α-cristobalite SiO2(101) with 4.9 single silanols per nm², O atom (in a molecule with no bond to the surface; bonded to C and Si; accepting an H bond from O; one of 3 alike) of intact adsorbed SiPh(OMe)3, coverage 0.61 per nm²
functional: r2SCAN on r2SCAN+rVV10 geometries
Bader charge of O (ground state): -1.39 e
Bader charge of O (with the core hole, counting its charge): -0.79 e
adsorbate's gain of Bader electrons with the core hole (which overstates the charge transfer): 0.07
range of the initial-state O 1s shifts over the like atoms (highest less lowest): 0.29 eV

B-substituted wurtzite GaN (4.17% cation-site substitution), (0001) thin film under -2% biaxial strain, one quasirandom Ga$_{46}$B$_2$N$_{48}$ supercell, monodomain state
functional: r2SCAN+rVV10
remark: this method missed its lab check
piezoelectric constant d33,f of a clamped film (along its normal): 1.10 pm/V

SiH3(NMe2) adsorbed on θ-TaN(0001), with a full layer of NH in the places of the next N, molecularly adsorbed at 1.12 per nm²
functional: rev-vdW-DF2
remark: not checked against measurements; an idealized termination
adsorption energy (negative if bound): -0.45 eV

Zr$_2$Si [I4/mcm], stoichiometric composition
functional: PBEsol + transition-state theory with r2SCAN vibrations
remark: the same calculation in r2SCAN missed its lab check on diffusion in compounds; a lower path may exist
Arrhenius activation energy at 300 °C of the net-transport (not tracer) diffusivity of whole formula units (in the basal plane): 5.52 eV
log10 of the net-transport (not tracer) diffusivity of whole formula units in cm²/s at 100 °C (in the basal plane): -74.4
log10 of the net-transport (not tracer) diffusivity of whole formula units in cm²/s at 300 °C (in the basal plane): -48.4
log10 of the net-transport (not tracer) diffusivity of whole formula units in cm²/s at 400 °C (in the basal plane): -41.2

amorphous In-Ga-Zn oxide (In:Ga:Zn = 1:3:2), O atom (neighbours Ga at 1.90 Å (which has 5 O), Ga at 1.94 Å (4 O), Zn at 2.18 Å (4 O), In at 2.25 Å (5 O); 1.91 Å from the defect) at an O vacancy (charge +2; the missing O was bonded to 3 Ga; nearest metals Ga at 1.9 Å, Ga at 1.9 Å, Ga at 2.4 Å, Zn at 2.7 Å and Zn at 3.1 Å)
functional: r2SCAN with a full core hole
remark: such values missed their lab check; a learned potential made the glass
shift of the onset of the O K-edge absorption (relative to the same atom without the defect): 0.81 eV
shift of the centroid of the O K-edge absorption (relative to the same atom without the defect): -0.02 eV

SiCl adsorbed on Ni/Si-terminated NiSi(010) (axes b < a < c)
functional: optB88-vdW//rev-vdW-DF2
remark: the same calculation in rev-vdW-DF2 missed its lab check
formation energy (against SiH4(g), HCl(g) and H2(g)): -1.78 eV

gaseous SF5, name: sulfur pentafluoride
functional: ωB97M-V//ωB97X-D3(BJ)
F 2p share of the orbital emptied by vertical ionization: 50 %
S 3p share of the orbital emptied by vertical ionization: 23 %
S 3s share of the orbital emptied by vertical ionization: 22 %
share of the orbital emptied by vertical ionization that lies outside the free atoms' occupied shells: 5 %
root-mean-square radius of the orbital emptied by vertical ionization: 1.4 Å

vapor-phase ligand metathesis of TiCl$_4$ with AlI$_3$ giving TiCl$_3$I and AlClI$_2$
functional: ωB97X-D3(BJ)
Ti-Cl distance (reacting bond in the first reactant): 2.16 Å
Ti-Cl Mayer bond order (reacting bond in the first reactant): 1.20
Hirshfeld charge on the Ti in the first reactant: 0.42 e
Al-I distance (reacting bond in the second reactant): 2.43 Å
Al-I Mayer bond order (reacting bond in the second reactant): 1.29
Hirshfeld charge on the Al in the second reactant: 0.35 e